1. BaPbTi<sub>2</sub>O<sub>6</sub> in Pmm2, No. 25: GGA-PBEsol hole effective mass (harmonic mean over directions) 0.603 m0
2. Ba<sub>2</sub>Si in Pnma, No. 62, (001) facet, 5.0 Å slab: HSE12s electron affinity χ 1.72 eV
3. BaPb<sub>3</sub>Mg<sub>2</sub>F<sub>12</sub> in Amm2, No. 38: HSE06 hybrid DFT crystallographic density D<sub>x</sub> 6.747 g/cm³, ⟨d<sub>NN</sub>⟩ 2.197 Å, lattice parameter a 5.574 Å, b lattice parameter 5.572 Å, unit-cell edge length c 16.41 Å, average bond length from Ba to its 12 closest atoms 2.811 Å
4. Y<sub>3</sub>AgCu<sub>2</sub> in P4/mmm, No. 123, (110) facet, 4.9 Å slab: r2SCAN meta-GGA ⟨d<sub>NN</sub>⟩ 2.781 Å, separation of the film's two opposite outermost atomic planes 2.587 Å, shortest interatomic distance d<sub>min</sub> 2.749 Å